amorphous InGaZnO4 containing an O_i defect, site relaxing to a peroxide at q = 0, d(O–Zn) = 1.94 Å and d(O–In) = 2.19 Å on the first O, d(O–In) = 2.16, 2.20, 2.30 Å on the second by HSE (remark: a learned potential made the glass; not checked against measurements, and a related check on crystals missed; a single hole may be bound too weakly; one site in one model) → effective two-electron correlation energy (U_eff) -0.57 eV
substitutional silicon on the carbon site in the vicinity of the polar-face 4H-SiC/SiO2 interface, interface 2: SiO2 on the (000-1) C-polar face of 4H-SiC, site 0.4 Å into the 4H-SiC, 4 Si neighbours by TASK (remark: one site in one model; includes a wider rearrangement of the stack; not converged with the cell's size; the same calculation in HSE06 missed its lab check) → effective correlation energy U for defect charge q = -1 -2.14 eV